Computed values

Compound, Functional, Remark, Gravimetric density [g/cm^3], Elastic modulus (E) [GPa], Average cation coordination number, Mean bond distance [Å], Formation energy relative to the pure elements [eV atom⁻¹]
amorphous Zr77Zn13Nb5Te5 oxide, r2SCAN+rVV10, a learned potential made the glass, 5.431, 115, 6.04, 2.105, -3.27